Calculated properties

* amorphous InGaZnO4 of low density (5.53 g/cm³), In atom (with a share of the trapped electrons; neighbours O at 2.13, 2.18, 2.24 and 2.26 Å; nearest metal In at 2.81 Å; 3.74 Å from the defect) at interstitial H (charge -1; as a hydroxyl; nearest metals Zn at 2.3 Å, In at 2.5 Å, In at 2.6 Å, In at 3.0 Å and Ga at 3.5 Å): LAK on r2SCAN geometries (remark: such values missed their lab check, which had only other elements; a learned potential made the glass; metals trap two of the electrons, and in HSE06 such forms are almost never as stable as charge +1; includes a lasting rearrangement of the glass; the sign means little, as η is near 1) ¹¹⁵In nuclear quadrupole coupling constant (C_Q) -199 MHz, quadrupolar asymmetry parameter ηQ 0.92
* am-In2O3, In atom (bonded to 5 O; 2.63 Å from the defect) at interstitial H (charge +1; as a hydroxyl; nearest metals In at 2.6 Å, In at 2.6 Å, In at 2.6 Å, In at 3.1 Å and In at 3.5 Å): HSE06 on r2SCAN geometries (remark: such values missed their lab check, which had only other elements; a learned potential made the glass) ¹¹⁵In nuclear quadrupole coupling constant (C_Q) 215 MHz
* amorphous In-Ga-O with In:Ga = 3:1, In atom (bonded to 6 O at 2.10 to 2.24 Å), quenched sample no. 3, free of defects: LAK on r2SCAN geometries (remark: such values missed their lab check, which had only other elements; a learned potential made the glass; the sign means little, as η is near 1) ¹¹⁵In nuclear quadrupole coupling constant (C_Q) 120 MHz
* amorphous In-Ga-Zn-O (In:Ga:Zn = 2:2:1), In atom (bonded to 5 O; to 4 O without the defect; 3.98 Å from the defect) at interstitial H (charge -1; as H on metal; nearest metals In at 1.8 Å, In at 2.1 Å, Ga at 3.3 Å, Zn at 3.4 Å and In at 3.6 Å): r2SCAN meta-GGA (remark: such values missed their lab check, which had only other elements; a learned potential made the glass; usually not the lowest form at this charge; the sign means little, as η is near 1) ¹¹⁵In nuclear quadrupole coupling constant (C_Q) -339 MHz, quadrupolar asymmetry parameter ηQ 0.96